Calculated properties

| Compound | Symmetry | System | Functional | Remark | Result |
|---|---|---|---|---|---|
| Al$_2$O$_3$ | - | primary knock-on oxygen atom, corundum structure, PKA coordinated by 4 Al, 190-atom supercell, T = 0 K, recoil direction about 3° from [$\bar{1}$010] and 48° from the direction to a bonded neighbor, impact parameter 0.1 Å with the O atom 2.5 Å ahead, single trajectory at a PKA energy of 22.6 eV | r²SCAN | not checked against measurements | stored energy of the relaxed damage 11.20 eV |
| MgO | Fm$\bar{3}$m, no. 225 | primary knock-on magnesium atom, 6-fold coordinated by O, 184 atoms in the cell, 0 K, knock-on direction ≈3° from [111] and 52° from an outward bond vector, O atom 3.6 Å ahead and 0.2 Å off that line, one run with recoil energy 67.5 eV | r²SCAN | not checked against measurements | stored energy of the relaxed damage 10.05 eV |
| AlN | P63mc | recoiling Al atom, wurtzite structure, bonded to 4 N, 192-atom cell at 0 K, kicked about 3° off [11-20], 33° from pointing at a bonded neighbour, on a line that passes 0.2 Å from the Al atom 3.1 Å ahead, one trajectory after a recoil of 61.6 eV | PBEsol on r2SCAN geometries | not checked against measurements | stored energy of the relaxed damage 8.76 eV |
| HfO$_2$ | - | primary knock-on oxygen atom, monoclinic baddeleyite structure, axes a < b < c, β = 99°, bonded to 3 Hf, 192-atom cell at 0 K, kicked about 3° off the line of one of its bonds, away from that neighbour, 33° from pointing at a bonded neighbour, 112° from the c axis, on a line that passes 1.0 Å from the O atom 2.3 Å ahead, one trajectory after a recoil of 29.7 eV | HSE06 on r2SCAN geometries | not checked against measurements | stored energy of the relaxed damage 4.96 eV |
| SiGe | F$\bar{4}$3m, no. 216 | primary knock-on germanium atom, primary knock-on atom with 4 bonds to Si, initial velocity along [0.75 0.4 1], 54° from head-on with a bonded neighbor, aimed 1.3 Å wide of the Ge atom 3.7 Å ahead, 144-atom system at 0 K | r2SCAN molecular dynamics | not checked against measurements; may depend on the cell's size, as an interstitial ended nearer an image of its vacancy | E$_{stored}$ (relaxed defects, E$_{PKA}$ = 24.8 eV) 6.66 eV |
| WS$_2$ | - | primary knock-on sulfur atom, 2H polytype, bonded to 3 W, 150-atom cell at 0 K, at r2SCAN+rVV10's lattice, kicked about 3° off the line of one of its bonds, towards that neighbour, 3° from pointing at a bonded neighbour, 47° from the c axis, on a line that passes 0.1 Å from the W atom 2.4 Å ahead, one trajectory after a recoil of 17.2 eV | RPBE on r2SCAN geometries | not checked against measurements | stored energy of the relaxed damage 6.42 eV |
| Si$_3$N$_4$ | - | primary knock-on nitrogen atom, β-Si$_3$N$_4$, 182-atom supercell, T = 0 K, single 20.6 eV recoil event, site not on a 3-fold axis, coordinated by 3 Si, initial velocity along [-0.17 0.03 0.14 1], 56° from the vector to a bonded atom, Si lying 1.0 Å along and 1.4 Å off the recoil line | HSE06 on r2SCAN geometries | not checked against measurements | stored energy of the relaxed damage 9.90 eV |
| Ge | Fd-3m | recoiling Ge atom, bonded to 4 Ge, 144-atom cell at 0 K, kicked along [-1 0.19 0], 47° from pointing at a bonded neighbour, on a line that passes 1.5 Å from the Ge atom 4.5 Å ahead | r2SCAN molecular dynamics | not checked against measurements | E$_{stored}$ (relaxed defects, E$_{PKA}$ = 20.6 eV) 6.12 eV |
| GaAs | F$\bar{4}$3m, no. 216 | primary knock-on arsenic atom, primary knock-on atom with 4 bonds to Ga, directed along [0.32 -0.48 1], 26° from head-on with a bonded neighbor, aimed 1.1 Å wide of the Ga atom 2.2 Å ahead, 144-atom system at 0 K | r2SCAN molecular dynamics | not checked against measurements | E$_{stored}$ (relaxed defects, E$_{PKA}$ = 17.2 eV) 5.30 eV |
| C | Fd$\bar{3}$m, no. 227 | primary knock-on carbon atom, PKA coordinated by 4 C, 184-atom supercell, 0 K, recoil direction [-1 -0.48 0.9], 16° from the direction to a bonded neighbor, impact parameter 0.4 Å with the C atom 1.5 Å ahead, single trajectory, PKA energy 56.3 eV | r²SCAN | not checked against measurements; run without spin, though a magnetic state lies lower | stored energy of the relaxed damage 16.55 eV |
| SiO$_2$ | - | primary knock-on oxygen atom, α-quartz form, 0 K, 180-atom system, one knock-on event transferring 15.7 eV in the [0.1 0.09 -0.19 1] direction to an atom with 2 bonded Si neighbours, aimed 54° away from one, initial line of flight missing the Si site 1.0 Å ahead by 1.3 Å | RPBE on r2SCAN geometries | not checked against measurements | stored energy of the relaxed damage 7.64 eV |
| SiC | P6$_3$mc, no. 186 | primary knock-on silicon atom, one simulation of a 22.6 eV primary knock-on atom with 4 bonds to C on one of the crystallographically distinct 4H sites, supercell of 192 atoms at 0 K, launched towards one bonding partner roughly 3° off their axis, 3° from the direction to a bonded atom and 109° from the c axis, along a line missing the carbon atom 1.9 Å ahead by 0.1 Å | RPBE on r2SCAN geometries | not checked against measurements | stored energy of the relaxed damage 6.06 eV |